DFT results

formula	space group	system	method	remark	complex binding energy (positive means attraction) for N_O (q = +2) + Fᵢ (q = 0) ⇌ (N_O–Fᵢ) (q = +2) [eV]
monoclinic HfO₂	P2₁/c	interstitial fluorine atom next to a nitrogen substitutional on oxygen (Fᵢ–N_O)	DFT-HSE06	N_O–F_i(+2) can rearrange into a lower defect; the host may rearrange around N_O–F_i(+2); N_O–F_i can rearrange into a lower defect; the host may rearrange around F_i(0); F_i can rearrange into a lower defect	2.09